| crystal | space group | case | theory | remark | result |
|---|---|---|---|---|---|
| zirconium boride ZrB2 | P6/mmm, No. 191 | diffusion of interstitial F, parallel to the (001) plane, where diffusion is fastest, p(F2) = 1 bar, dilute limit, compound formation neglected | r²SCAN + harmonic transition-state theory | not checked against measurements | log10 of the permeability in atoms/(m s) (100 °C) -36.2; log10 of the permeability in atoms/(m s) (400 °C) -12.2; log10 of the permeability in atoms/(m s) (800 °C) -1.0 |
| a 2-atom Ti cluster on hydroxylated monoclinic HfO2(-111), with 2.3 terminal OH and 2.3 bridging OH per nm² | - | lowest form found, including any reaction with the surface | r²SCAN+rVV10 | this method missed its lab check; may include a change of the surface itself; it reacts with the surface, and a lower structure may well be missing | binding energy per atom against isolated adatoms (positive if bound) 0.59 eV |
| BN | F-43m | interstitial H, net spin 0 μB at charge +1 and 1 μB at charge 0 | DD-r²SCAN + one-dimensional multiphonon theory with HSE06 coupling | from an extrapolated curve; such values missed their lab check badly, and real capture can be far faster | direct multiphonon capture cross-section at 300 K (electron capture at charge +1) 2.9e-16 cm² |
| (101) surface of α-cristobalite SiO2 with 4.9 Q³ silanols per nm² | - | reaction Ta-O-H* + LaCp3 → Ta-O-La(C5H5)2* + CpH (next cycle's ligand exchange; following O-H* + TaCl5 → O-TaCl4* + HCl and then O-TaCl4* + H2O → O-TaCl3(OH)* + HCl and then O-TaCl3(OH)* + H2O → O-TaCl2(OH)2* + HCl and then O-TaCl2(OH)2* + H2O → O-TaCl(OH)3* + HCl and then O-TaCl(OH)3* + H2O → O-Ta(OH)4* + HCl; the grafted Ta is bonded to one O and one OH of the surface), computational cell spanning 1.63 nm^2 | RPBE//r²SCAN+rVV10 | r2SCAN+rVV10 missed its lab check on barriers | activation barrier (from the adsorbed state) 0.48 eV; transition-state energy (relative to the separated reactants) 0.54 eV; reverse barrier (from the adsorbed products) 0.58 eV; overall barrier (largest rise from any state to a later one, desorption included) 0.54 eV |
| Fe(CO)4(PF3) → Fe(CO)4 + PF3 (gas phase) | - | - | r²SCAN-D4//ωB97X-D3(BJ) | not checked against measurements; the double hybrid and the other functionals disagree; a ground state's spin is unsure | bond dissociation energy at 0 K 1.77 eV |
| gaseous GaHEt | - | name: ethylhydridogallium | binary-encounter-Bethe (BEB) theory on G0W0 levels//ωB97X-D3(BJ) | not checked against measurements | electron-impact ionization rate coefficient (Maxwellian electrons, kT = 2 eV) 5.9e-16 m³/s; electron-impact ionization rate coefficient (Maxwellian electrons, kT = 3 eV) 3.4e-15 m³/s; electron-impact ionization rate coefficient (Maxwellian electrons, kT = 5 eV) 1.8e-14 m³/s; electron-impact ionization rate coefficient (Maxwellian electrons, kT = 10 eV) 8e-14 m³/s |
| Au/Os(0001) (single adatom, B step, triangular microfacet) | - | - | RPBE | the same calculation in r2SCAN+rVV10 missed its lab check on barriers | hopping barrier on the upper terrace 0.116 eV; hopping barrier along the step's foot 0.337 eV; barrier for descending the step by a hop, from its upper edge 0.307 eV; Ehrlich-Schwoebel barrier by a hop (descent saddle less terrace saddle) 0.013 eV |
| Cl replacing Si at the bcc Ta(110)/C54 TiSi2(001) coincidence interface | - | substituting for Si 3.2 Å from the interface plane, one solute atom per 1.18 nm², matched at 6:15 surface cells, rotated by 10.7°, Ta strained by 1.6% and 0.2%, with a the shortest axis and c the longest | r²SCAN | not checked against measurements; an idealized interface, with no sites tried inside the Ta | segregation energy from a substitutional site in bulk TiSi2 (negative if bound) -0.82 eV |
| Ni(111) at a terrace loading of 1.2 F/nm² | - | etch step *Ni + *F → NiF(g) (the Ni is an adatom, and takes F from the terrace), in-plane supercell area: 0.83 nm2 | r²SCAN+rVV10 | not checked against measurements; the open-shell product is less sure | reaction energy (to the separated products) 3.44 eV; desorption energy of the gaseous product 3.56 eV |
| diamond cubic Si | - | substitutional Cd dopant, total magnetic moment 1 μB for q = -1 and 0 μB for q = -2 | DD-r²SCAN | such values missed their lab check | vertical emission energy if radiative (electron capture at charge -1) 0.20 eV; vertical photoionization energy (electron release from charge -2) 0.45 eV; vertical emission energy if radiative (hole capture at charge -2) 0.70 eV; vertical photoionization energy (hole release from charge -1) 0.95 eV |
| polar orthorhombic (Pca21) Hf0.5Zr0.5O2 with Sc on 6.25% of the cation sites and P on 6.25% of the cation sites | - | cell and ions relaxed to zero stress, single Hf14Zr14Sc2P2O64 SQS cell, single-domain state, 1 along the long axis, 3 along P measured from the fluorite phase | HSE | not checked against measurements; uncertain, as one strain is very soft; linear only in small strains; functionals disagree widely | piezoelectric constant d33 3.1 pm/V |
| amorphous In-Ga-Zn oxide (In:Ga:Zn = 4:1:1) | - | In atom (bonded to 6 O; to 5 O without the defect; 3.90 Å from the defect) at an O vacancy with one H 2.5 Å away (charge -1; as H on metal; the missing O was bonded to 4 In; the metals nearest to the vacant site are In at 1.9 Å, In at 2.0 Å, In at 2.0 Å, In at 2.4 Å and In at 3.7 Å) | LAK on r²SCAN geometries | such values missed their lab check, which had only other elements; a learned potential made the glass; the structure isn't a minimum in HSE06; it may ionize in a larger cell; metals trap two of the electrons, and in HSE06 such forms are almost never as stable as charge +1; includes a lasting rearrangement of the glass | quadrupole coupling C_Q of ¹¹⁵In -202 MHz |
| BH2OC(CF3)(CHC(CF3)(O)) adsorbed on Ir(111) | - | - | optB88-vdW//rev-vdW-DF2 | the same calculation in rev-vdW-DF2 missed its lab check on binding energies; a bond is so stretched that an adsorbate may be little more than its pieces; a lower, chelated state may have been missed; some starts fell apart, so it may be short-lived | harmonic free energy of adsorption at 10 Pa (200 °C) -0.77 eV; harmonic free energy of adsorption at 10 Pa (300 °C) -0.46 eV; harmonic free energy of adsorption at 10 Pa (400 °C) -0.15 eV |
| Mo | Im-3m | ordered alloy with Ti on 1 of 16 Mo sites, neutral Mo15Ti cell of symmetry Pm-3m, in tension along [100], other stresses relaxed | r²SCAN | - | transverse strain (perpendicular to the load and to [010], at 1% tensile strain) -0.3 %; transverse strain (perpendicular to the load and to [010], at 2.5% tensile strain) -0.6 %; transverse strain (perpendicular to the load and to [010], at 5% tensile strain) -1.3 %; transverse strain (perpendicular to the load and to [010], at 7.5% tensile strain) -1.8 %; transverse strain (perpendicular to the load and to [010], at 10% tensile strain) -2.4 %; transverse strain (perpendicular to the load and to [010], at 12.5% tensile strain) -3.2 % |
| sapphire (Al2O3) | - | Ir atom occupying an Al lattice site, charge -3, spin 1/2, about C1 symmetry, nucleus: Ir with 3 O at 1.98 to 2.25 Å, part of the defect and with the most spin | HSE | this charge is never the stable one | net spin on the atom (in its Voronoi cell) 0.694 electrons; net s spin on the atom (in its PAW sphere) 0.234 electrons; net p spin on the atom (in its PAW sphere) 0.008 electrons; net d spin on the atom (in its PAW sphere) 0.607 electrons; net f spin on the atom (in its PAW sphere) 0.001 electrons |
| reaction Ru(C6H6)(chd)* → Ru(cyclo[CCHCHCHCHCH])(chd)* + H* on Al-terminated RuAl(100) precovered with 14.9 Al per nm² | - | 1.61 nm² cell, chd: 1,3-cyclohexadiene | r²SCAN+rVV10//rev-vdW-DF2 | the same calculation in rev-vdW-DF2 missed its lab check on clean surfaces' barriers; the layer is metastable; it binds differently on the clean surface | energy of the transition state less that on the clean surface, both relative to the gas 0.04 eV |
| amorphous InGaZnO4 slab bearing 6.9 OH per square nanometer of surface | - | band of the O-H stretch of hydrogen-bonded OH bonded to In and Zn (one mode per cell) at the reacting site before the step O-H* + O-SiH2(NHtBu)* → (O)2SiH2* + tBuNH2 (earlier: SiH2(NHtBu)2 binds at O-H and loses NHtBu as tBuNH2), slab model with a cell area of 1.2 nm² | rev-vdW-DF2 | such values missed their lab check in r2SCAN+rVV10; one small patch, and a learned potential made the glass | harmonic wavenumber 3484 cm-1 |
| HfO2 with the monoclinic P21/c structure, Sr acceptors on 6.25% of the cation sublattice, O-site vacancies (3.12%) providing charge compensation | - | in-plane lattice fixed to the polar phase's (111) plane at +2% biaxial strain, most stable orientation of this phase, one Hf30Sr2O62 special quasirandom structure | GGA-PBEsol | not checked against measurements; the polar phase is strongly distorted | energy relative to the polar Pca21 film 13.4 meV per formula unit |
| bare Au(111) | - | ordered monolayer of the carboxylic acid C7H5F9O2 (R-COOH → RCOO* + ½ H2, R = 1H,1H,2H,2H-perfluorohexyl), 3.43 molecules per nm², 1 per cell | optB88-vdW on rev-vdW-DF2 geometries | not checked against measurements; without the herringbone reconstruction | reaction energy per molecule (from the uncoated surface and the gas, negative if favourable) -0.45 eV |
| Ru-Al compound Ru2Al3 | I4/mmm, No. 139 | Si diffusion via vacancies, starting from Si_Ru + V_Ru, lowest-energy pair with Si moved to the Al site | PBEsol on r²SCAN geometries | the same calculation in r2SCAN missed its lab check; may not be converged with the cell's size; an upper bound | activation energy of diffusion at a fixed vacancy concentration 2.04 eV |
| titanium aluminum nitride Ti2AlN | P63/mmc, No. 194 | Ge atom occupying a Ti lattice site | RPBE on r²SCAN geometries | not checked against measurements | solution energy (against bulk Ge and bulk Ti) 3.44 eV |
| amorphous oxide of In and Zn in the atomic ratio 1:3 | - | In atom (neighbours O at 2.15, 2.17, 2.17, 2.18, 2.26 and 2.37 Å; nearest metal Zn at 2.96 Å; 7.48 Å from the defect) at an O vacancy holding one H (charge 0; as H on metal; the missing O was bonded to 2 In and 2 Zn; nearest metals In at 2.0 Å, Zn at 2.1 Å, Zn at 2.3 Å, In at 2.6 Å and Zn at 2.7 Å) | HSE06 on r²SCAN geometries | not checked against measurements; a learned potential made the glass; it may ionize in a larger cell; this method's Ga and In couplings were 30 to 70% too small in two measured radicals; the isotropic part lacks core polarization; this form is never the stable one in HSE06 | isotropic ¹¹⁵In hyperfine coupling 78.2 MHz; principal ¹¹⁵In hyperfine value (smallest in size) 77.9 MHz; principal ¹¹⁵In hyperfine value (middle in size) 78.1 MHz; principal ¹¹⁵In hyperfine value (largest in size) 78.8 MHz |
| a free-standing (001) film of 6 cation layers cut from tetragonal (P42/nmc) Hf0.5Zr0.5O2 | - | indexed on a 3.6 × 3.6 × 5.2 Å cell, Hf and Zr in alternate planes, with 1 × (O added as a peroxide) on each face per 26 Å² cell | PBEsol on r²SCAN+rVV10 geometries | not checked against measurements; it may have no barrier to the lower form; only metastable | surface energy (mean of both faces, relative to the crystal and free O2 at 0 K) 1.33 J/m2; energy relative to the bulk monoclinic (P21/c) phase and free O2 at 0 K 462.4 meV per cation; magnitude of the difference between its faces' vacuum levels 0.00 eV |
| clean rutile SnO2 (110) surface | - | ordered monolayer of the sulfonic acid C18H38O3S (R-SO3H → RSO3* + H*, R = octadecyl, H* on a surface anion), 4.66 × 10¹⁴ molecules/cm², 2 per cell | rev-vdW-DF2 | this kind of calculation missed its lab check; sensitive to the slab's thickness; not every molecule is bonded to the surface | monolayer thickness (from the uncoated surface's top atom to the molecules', not counting H) 20.9 Å |
| interstitial Ti near the interface of SiO2 on Si(001) (model 2) | - | 1.0 Å into the Si from interface 1, bonded to 3 O + 1 Si at charge +2, bonded to 3 O + 1 Si at charge -1 | HSE | one site in one model; a metastable level | transition level above valence band of Si (+1/0) 0.94 eV; transition level below conduction band of Si (+1/0) 0.19 eV; transition level above valence band of amorphous SiO2 (+1/0) 4.70 eV; transition level below conduction band of amorphous SiO2 (+1/0) 2.77 eV; transition level above valence band of Si (0/-1) 0.74 eV; transition level below conduction band of Si (0/-1) 0.39 eV |
| gaseous butanethiol (BuSH) | - | C atom (bonded to 3 H and C), single molecule in vacuum | CCSD(T) with a fixed core hole on r²SCAN+rVV10 geometries | - | core-level C 1s binding-energy shift (relative to C bonded to 4 H in gaseous CH4) -0.20 eV |
| silicon-rich hydrogenated amorphous silicon nitride (SiN:H) with 13% H (modelled as Si52N56H16) | - | reaction Si-H + H2 → Si-H + H2 of one molecule with one Si-H bond, lowest found in a search over such bonds | r²SCAN+rVV10 | barely checked against measurements; the glass is a bond-switching model; probably about 0.2 eV too low, to judge by coupled cluster on molecules | transition-state energy (relative to the free gas and the empty glass) 1.80 eV |
| amorphous 1:1:4 indium-gallium-zinc oxide | - | Zn atom (bonded to 4 O; 3.08 Å from the defect) at interstitial H (charge -1; as H on metal; nearest metals Zn at 1.6 Å, Zn at 1.7 Å, In at 2.9 Å, In at 2.9 Å and Zn at 3.0 Å) | r²SCAN | not checked against measurements; a learned potential made the glass; usually not the lowest form at this charge; without the cell's charged background, about 0.2 eV higher per unit of positive charge; with the core hole its sign may differ | initial-state Zn 1s binding-energy shift (relative to its element's mean in the defect-free film) -0.06 eV; initial-state Zn 1s binding-energy shift (relative to the same atom without the defect) 0.03 eV |
| bulk InF3 | R-3c | etch reaction InF3(s) + 2 iPrOH(g) → InF(OiPr)2(g) + 2 HF(g) | HSE06-D3(BJ)//r²SCAN+rVV10 | only r2SCAN+rVV10 has a lab check's verdict | overall reaction energy per atom removed 3.74 eV |
| polar orthorhombic Hf0.5Zr0.5O2(111) thin film (space group Pca2_1) with platinum (111) top and bottom electrodes shorted together | - | 6 cation planes thick, ordered alloy, fcc Pt strained to fit the film, abrupt single-domain model, polarization counted from cubic fluorite, with 1/2 N added for each outermost cation at its top interface, polarized away from the top interface, at the interface that the polarization points toward | r²SCAN+rVV10 | not checked against measurements; an electrode reconstructed | areal density of contacts from the film's Zr to the electrode's Pt 15.5 per nm²; shortest length of contacts from the film's Zr to the electrode's Pt 2.86 Å; mean length of contacts from the film's Zr to the electrode's Pt 3.34 Å |
| wurtzite AlN | P63mc, No. 186 | Zr atom occupying an Al lattice site neighboring a Zr atom occupying an Al lattice site, charge -1, spin 1/2, about Cs symmetry, nucleus: Zr with 5 N at 2.10 to 2.79 Å, part of the defect, 2.79 Å from the atom with the most spin | HSE | hardly checked against measurements for such a metal; much of the isotropic part may be the PAW potential's error; the isotropic part is numerically unsure by about 3 MHz; the orbital term is left out, and may be large; the isotropic part lacks core polarization | isotropic ⁹¹Zr hyperfine coupling a -13.7 MHz |
| Cu3Al | Pmmn | free-standing 0.63 nm thick (100) film, with the a axis shorter than b, 3 atomic layers | r²SCAN | - | relaxed interlayer spacing (layers 1 and 2 from the top) 2.109 Å; relaxed interlayer spacing (layers 2 and 3 from the top) 2.109 Å |